[r2SCAN+rVV10] clean Rh(111) surface, band of the skeletal bend at CH bonded to two C and Rh (mixed with the antisymmetric Rh-C stretch of CH bonded to two C and Rh; Rh-C stretch of CH bonded to two C and Rh; the 3rd highest in wavenumber of 3 such; one mode per cell) at the reacting site after the step RuCp2 → Ru(C5H5)* + C5H5*, lateral cell size 1.0 nm² (remark: such values missed their lab check in r2SCAN+rVV10; the product may have lower forms): harmonic normal-mode frequency = 400 cm⁻¹, harmonic frequency ω of the deuterated analog (D for H) = 384 cm⁻¹
[r2SCAN+rVV10] clean p(2×2)-reconstructed Si(100) surface with asymmetric dimers, gain peak (mostly the antisymmetric C-H stretch of CH3 bonded to N; the higher in wavenumber of 2 such) in the infrared difference spectrum (after less before, reacting groups only, field normal to the surface, 20 cm-1 line width) of the step HfCp(NMe2)3 → Hf(C5H5)(NMe2)2* + NMe2*, lateral cell size 1.2 nm² (remark: the product may have lower forms): harmonic normal-mode frequency = 3102 cm⁻¹
[r2SCAN+rVV10] α-cristobalite SiO2(101) with 4.9 single silanols per nm², band of the wag of NH2 bonded to Hf and N (mixed with the bend of OH bonded to Hf and Si; one mode per cell) at the reacting site after the step O-HfCl3* + N2H4 → O-HfCl2(NHNH2)* + HCl (earlier: HfCl4 binds at O-H and loses Cl as HCl), 1.6 nm² cell (remark: such values missed their lab check in r2SCAN+rVV10; the product may have lower forms): harmonic normal-mode frequency = 1056 cm⁻¹
[RPBE at r2SCAN's lattice] hexagonal lanthanum oxide (P-3m1), H–vacancy defect pair (H_i–V_La), charge -2, C1 but nearly Cs symmetry, local vibrational mode: the 3rd highest of 3, a bend or wag of H across its bond to O (remark: its lab check passed, but had no case like this; may lie within the host's longitudinal optical band): mode frequency (harmonic) = 555 cm⁻¹
[RPBE at r2SCAN's lattice] theta-Al2O3 (C2/m), N on O's site next to a vacancy of Al, charge +4, at a 3-fold site of O, Cs symmetry, local vibrational mode: the highest of 3 (remark: its lab check passed, but had no case like this; the structure may be metastable in r2SCAN): ω_harm (100-site cell, 1 k-point) = 1371 cm⁻¹
[PBEsol at r2SCAN's lattice] wurtzite gallium nitride, Si–Sc defect pair (Si_Ga–Sc_Ga), charge +1, C1 symmetry, local vibrational mode: the 2nd highest of 7, mainly a stretch of N-Si: mode frequency (harmonic) = 769 cm⁻¹
[r2SCAN+rVV10] clean Ru(0001) surface, gain peak (mostly the C-H stretch of CH3 bonded to C; the lower in wavenumber of 2 such) in the infrared difference spectrum (after less before, reacting groups only, field normal to the surface, 20 cm-1 line width) of the step SiH3(NiPr2) → SiH3* + NiPr2*, lateral cell size 1.0 nm² (remark: such values missed their lab check in r2SCAN+rVV10; the product may have lower forms): harmonic normal-mode frequency = 2873 cm⁻¹
[DFT-PBEsol] β-Si3N4(10-10) covered with NH2 (4.5 nm⁻²) and NH (4.5 nm⁻²), band of the rock of CH3 bonded to N (mixed with the antisymmetric N-C stretch of CH3 bonded to N; the 3rd highest in wavenumber of 3 such; 6 modes per cell) at the reacting site after the step N-H* + Hf(NMe2)4 → N-Hf(NMe2)3* + HNMe2, lateral cell size 1.3 nm² (remark: such values missed their lab check in r2SCAN+rVV10; the product may have lower forms): ω_harm (intensity-weighted mean) = 1037 cm⁻¹
[DFT-PBEsol] clean Cu(110) surface, band of the antisymmetric C-H stretch of CH3 bonded to Si (6 modes per cell) at the reacting site after the step SiMe3(NMe2) → SiMe3* + NMe2*, lateral cell size 1.1 nm² (remark: such values missed their lab check in r2SCAN+rVV10; the product may have lower forms): ω_harm (intensity-weighted mean) = 3004 cm⁻¹
[DFT-r2SCAN] alpha-germanium, F–B defect pair (F_i–B_Ge), at the measured lattice, charge 0, Cs symmetry, local vibrational mode: the highest of 4, mainly a stretch of F-B: mode frequency (harmonic) = 680 cm⁻¹, ω_harm (64-site cell, 1 k-point) = 694 cm⁻¹, mode wavenumber in the harmonic approximation (defect B as B-10 rather than B-11) = 703 cm⁻¹
[r2SCAN+rVV10] AlN(10-10) surface with each top-layer Al capped by one OH and each top-layer N by one H, band of the bend of NH bonded to three Al (mixed with the bend of OH bonded to Al and Mo; the 2nd highest in wavenumber of 3 such; 2 modes per cell) at the reacting site after the step O-H* + MoO2Cl2 → O-MoO2Cl* + HCl, lateral cell size 0.9 nm² (remark: the product may have lower forms): ω_harm (intensity-weighted mean) = 955 cm⁻¹
[DFT-r2SCAN] cubic calcium fluoride (Fm-3m), O–O defect pair (O_F–O_F), charge +2, Cs but nearly C2v symmetry, local vibrational mode: the only one, mainly a stretch of O-O: mode frequency (harmonic) = 1519 cm⁻¹, harmonic mode frequency ω (¹⁸O/¹⁸O defect instead of ¹⁶O/¹⁶O) = 1432 cm⁻¹
[DFT-r2SCAN] cuprite cuprous oxide, H–vacancy defect pair (H_i–V_Cu), charge 0, C3v symmetry, local vibrational mode: the 2nd highest of 5, a bend or wag of H across its bond to O, 2-fold degenerate (remark: may depend on the cell's size and k-points): mode frequency (harmonic) = 1153 cm⁻¹, ω_harm (defect H → D) = 837 cm⁻¹
[DFT-PBEsol] amorphous InGaZnO4 with 6.9 OH per nm², band of the bend of OH bonded to Ga and In (one mode per cell) at the reacting site before the step O-Si(SiCl3)Cl2* + H2O → O-Si(SiCl3)Cl(OH)* + HCl (earlier: Si2Cl6 binds at O-H and loses Cl as HCl; SiCl3 = trichlorosilyl), 1.2 nm² cell (remark: such values missed their lab check in r2SCAN+rVV10; one small patch, and a learned potential made the glass): harmonic normal-mode frequency = 961 cm⁻¹
[r2SCAN+rVV10] clean Mo(110) surface, band of the symmetric Mo-C stretch of C bonded to Co, three Mo and O (mixed with the skeletal bend at C bonded to Co, three Mo and O; one mode per cell) at the reacting site after the step CoCp(CO)2 → Co(C5H5)(CO)* + CO*, lateral cell size 1.1 nm² (remark: such values missed their lab check in r2SCAN+rVV10; the product may have lower forms): harmonic normal-mode frequency = 603 cm⁻¹, harmonic frequency ω of the deuterated analog (D for H) = 599 cm⁻¹
[PBEsol at r2SCAN's lattice] 3C-SiC (F-43m), C on Si's site next to P on Si's site, 3C polytype, charge +1, Cs symmetry, local vibrational mode: the highest of 6, mostly of atoms other than the defect's C and P, in a phonon gap (remark: its lab check passed, but had no case like this): mode frequency (harmonic) = 707 cm⁻¹